compound & symmetry & system & method & CBM depth below vacuum [eV] & measured \\
\hline
MgHg2Cd2Te5(1110) & I-4m2, tetragonal & terminated by MgHg2Cd2Te5 over MgHg2Cd2Te5, from the bulk band edges & r2SCAN+rVV10 & 4.68 & - \\
tetragonal ZrOS(001) & - & terminated by S over Zr, from the bulk band edges & r2SCAN & 5.64 & - \\
AlPSe4(001) & P-42c, tetragonal & terminated by 2 Se over AlP, from the bulk band edges & r2SCAN+rVV10 & 4.08 & - \\
open-framework Si (Si24) & - & (010) face, terminated by a half-occupied layer of Si over Si, from the bulk band edges & r2SCAN & 3.92 & Si (Fd-3m): electron affinity = 4.05 eV (bulk) \\
YZr4O9 & P1 & (001) surface, ending in YO over O, Zr and 2 O, from the bulk band edges & r2SCAN & 3.00 & - \\
Si2BP & I-42d & (001) surface, ending in 2 Si over BP, from the bulk band edges & r2SCAN & 4.63 & - \\
BiIn2Te4(110) & P4/nnc, tetragonal & terminated by a half-occupied layer of Bi over Te, from the bulk band edges & HSE06 & 3.66 & - \\
CdGaSbS(01-18) & R3m, rhombohedral & terminated by a half-occupied layer of CdS over GaSb, from the bulk band edges & HSE06 & 4.13 & - \\
kyanite (Al2SiO5) & P-1, triclinic & (001) face, terminated by 2 O over Al and O, from the bulk band edges & r2SCAN & 1.49 & - \\
Zr2Pd2GaBi(101) & I-42d, tetragonal & terminated by a half-occupied layer of Pd over ZrBi, Pd and ZrGa, from the bulk band edges & r2SCAN & 3.60 & - \\
Mg2NiTa2O8(001) & C2/c, monoclinic & terminated by a half-occupied layer of O over O, a half-occupied layer of O and O, from the bulk band edges & r2SCAN+U & 3.35 & - \\
C9H11Cd2NO13(001) & P-1, triclinic & terminated by a half-occupied layer of H over H2O, from the bulk band edges & r2SCAN+rVV10 & 3.01 & - \\
In3GaSb4(110) & I-42m, tetragonal & terminated by Sb over 2 In, from the bulk band edges & r2SCAN+rVV10 & 4.50 & - \\
Li3TaO4(010) & Pmn2_1, orthorhombic & terminated by 2 Li over 2 O, from the bulk band edges & HSE06 & 0.52 & - \\
HgGeSe(010) & Pmn2_1, orthorhombic & terminated by Ge over Se, from the bulk band edges & r2SCAN+rVV10 & 4.42 & - \\
Cd4BeS5(132) & I-4, tetragonal & terminated by S over Cd4BeS3, from the bulk band edges & HSE06 & 4.13 & - \\
Co2GeO4(01-12) & R-3m, rhombohedral & terminated by Co2O4 over Ge, from the bulk band edges & r2SCAN+U & 3.64 & - \\
CaO2(10-1) & C2/c, monoclinic & terminated by O over Ca, from the bulk band edges & HSE06 & 0.85 & - \\
KZnBe3F9(11-20) & P-6c2, hexagonal & terminated by a half-occupied layer of Be2F4 over F, from the bulk band edges & r2SCAN & 2.41 & - \\
SrIrTeO6(10-10) & P312, trigonal & terminated by SrO2 over Ir, from the bulk band edges & r2SCAN & 3.41 & - \\
Cs2MnBr4(100) & Pnma, orthorhombic & terminated by Cs over Br and Cs, from the bulk band edges & r2SCAN+U+rVV10 & 1.08 & - \\
HfV2O6(001) & C2/m, monoclinic & terminated by O over V, from the bulk band edges & r2SCAN+U & 4.03 & - \\
BaMnS2 & Cmcm & (130) surface, ending in Mn over BaS, from the bulk band edges & r2SCAN+rVV10 & 2.28 & - \\
CuPt-ordered InGaAs2 & R3m & (01-18) surface, ending in InGaAs over As, from the bulk band edges & r2SCAN+rVV10 & 4.72 & - \\